Simulation summary

When Y3Rh2Ga4 (space group C2/m) is calculated with r²SCAN, the shear modulus is 38.2 GPa, the Young's modulus is 101 GPa, the Poisson ratio is 0.32, the density is 6.99 g/cm³, the hydrostatic bulk modulus is 87.6 GPa and the universal anisotropy index is 0.87.
We ran HSE06 on Tl3Y2SbS6 (space group C2/m) and found that its theoretical least direct gap is 1.77 eV, its theoretical band gap with spin-orbit coupling is 1.31 eV and its theoretical least direct gap with spin-orbit coupling is 1.64 eV.
When Tl3PrPm2Te6 (space group C2/m) is calculated with r2SCAN+rVV10 shifted to the HSE06 gap (remark: 4f levels left out), the theoretical onset above band gap is 1.27 eV, the onset of direct absorption at 10 per μm is 2.76 eV, the direct absorption at 589 nm is 0.092 per μm and the efficiency of an ideal solar cell 0.5 μm thick by direct absorption is 6.0 %.
We ran r2SCAN+U on Ba4NdMn3O12 (space group R-3m) and found that its mean Bader basin volume (Ba) is 23.1 Å³, its mean Bader basin volume (Nd) is 15.6 Å³, its mean Bader basin volume (Mn) is 6.5 Å³ and its mean Bader basin volume (O) is 13.4 Å³.
We ran r²SCAN on VPd2Pt4 (space group C2/m) and found that its net magnetic moment is 0.15 μB/atom.
We ran r²SCAN on Na2CdSiS4 (space group I-4) and found that its electrons per atom (filled shells, Cd 4d) is 10, its band centre from the valence band top (filled shells, Cd 4d) is -7.42 eV, its electrons per atom (filled shells, Si 3p) is 2.2, its electrons per atom (filled shells, S 3p) is 5.0 and its band centre from the valence band top (filled shells, S 3p) is -1.72 eV.
We ran r2SCAN+rVV10 shifted to the HSE06 gap on Rb2NaGaBi2 (space group Ibam) and found that its refractive index at 589 nm (along a) is 3.05, its refractive index at 589 nm (along b) is 2.97 and its refractive index at 589 nm (along c) is 4.45.
When Ca2YAu (space group P4mm) is calculated with r²SCAN, the permittivity at 633 nm (ε1) is -10 and the permittivity at 633 nm (ε2) is 8.2.
When Gd(IO3)3 (space group P21/c) is calculated with r2SCAN shifted to the HSE06 gap, the refractive index at 589 nm (along b) is 1.97, the refractive index at 589 nm (at 39° from c) is 2.02 and the refractive index at 589 nm (at 49° from a) is 2.07.
We ran r2SCAN+rVV10 shifted to the HSE06 gap on hcp Xe and found that its refractive index at long wavelengths is 1.56, its electronic permittivity is 2.42, its refractive index at 589 nm is 1.57, its birefringence at long wavelengths is 0.000, its birefringence at 589 nm is 0.000 and its Abbe number is 50. Measurements on Xe (solid, Fm-3m) find a refractive index of 1.485 (at 589 nm, 80 K) and an electronic permittivity of 2.2.
We ran r2SCAN+U+rVV10 on (NH4)2Mn(H2P2O7)2·2H2O (space group P-1) and found that its energy above hull is 5 meV/atom and its density is 2.18 g/cm³.
We ran r²SCAN on Sc3Ir (space group Pnma) and found that its reflectance (450 nm) is 39 %, its reflectance (550 nm) is 48 %, its reflectance (633 nm) is 51 % and its reflectance (650 nm) is 51 %.